monoclinic CdHg5Se2Te4 (Cm), under an applied pressure of 3 GPa
functional: optB88-vdW
average volume per atom: 32.9 Å³/atom

tetragonal Cu2CdSiS4 (I-42m)
functional: AK13
ε∞ (isotropic average): 6.031
isotropically averaged refractive index n(λ → ∞): 2.456

Mg2CoAg (P4/mmm), on the lattice of Mg2PtAg
functional: r2SCAN
magnetization M: 0.43 Bohr magnetons per atom

cubic MgZrIrNi (F-43m)
functional: LDA
average volume per atom: 15.1 Å³/atom

monoclinic ZnSn2 (C2/m)
functional: HISS
remark: doubtful: the k-mesh, or the interpolation on it, may be too coarse
density of states within about 0.2 eV of the Fermi energy: 0.351 states/eV per atom
average band velocity magnitude at EF: 14.42 10⁵ m/s

orthorhombic La2AlSi2 (Immm), constrained to the La2InSi2 lattice
functional: PBEsol+D3(BJ)
density of states within about 0.2 eV of the Fermi energy: 0.775 states/eV per atom

tetragonal BaMgAl3 (I-4m2)
functional: MS-PBEl
calculated band-gap energy: 0.00 eV

MgS (P63mc)
functional: HSE06
calculated band-gap energy: 4.56 eV

rhombohedral MgSiF6 (R-3)
functional: PBEsol
B0: 27 GPa

trigonal Pd9Al2Sn (P-3m1)
functional: HISS
calculated band-gap energy: 0.00 eV

orthorhombic LaGeN2F (Cmcm)
functional: r2SCAN
calculated band-gap energy: 1.89 eV

monoclinic Sc2MnRu2Sn (C2/m)
functional: r2SCAN+rVV10
density of states within about 0.4 eV of the Fermi energy: 0.367 states/eV per atom
spin polarization around the Fermi energy: -6.13 %
maximum local spin moment: 3.755 μ_B